DFT results

r2SCAN+D3(BJ)-ATM run on PTaO4 (Cmcm) finished: VRH shear modulus G = 95.30 GPa, Young's modulus (Voigt–Reuss–Hill average) = 238.7 GPa
rigid-ion Morse (force field) run on SOD-magnesia, under biaxial strain of -2% in the (001) plane finished: strain energy per atom = 6.881 meV per atom, avg. in-plane stress (+ = tension) = -3.740 GPa
HSE06@PBE run on GaBi₅Se₄Te₅ (P3m1, trigonal) finished: computed band gap E_g = 0.5 eV
PBE run on GeSe, sheet finished: E_vac − E_CBM = 3.4 eV